DFT results

[a mean-field microkinetic model on optB88-vdW//rev-vdW-DF2 (worse than guessing on published processes)] thermal ALD of Al3Sc on Al/Sc-terminated Al3Sc(111) from ScCp2Cl, then AlCl3, then H2, doses: 10 Pa for 2 s then 100 Pa for 10 s then 100 Pa for 10 s, with 5 s purges (remark: this model missed its lab check; the model has no sink for the precursor's carbon, so any that stays limits growth; etching, with solid C favoured; that may be false, as this functional puts deposition too far uphill; the amount may depend on the film's assumed reach): net Al gain per ALD cycle at a substrate temperature of 400 °C = -11 atoms/nm², net Sc gain per ALD cycle at a substrate temperature of 400 °C = -3.8 atoms/nm²